{"formula": "VNiSi2", "sg": "Cmmm", "xc": "DFT (r2SCAN)", "volume [A^3/atom]": 12}
{"formula": "Sc2NiCu", "sg": "P2_1/m", "xc": "DFT (r2SCAN)", "magnetic moment per atom [μ_B/atom]": 0.0}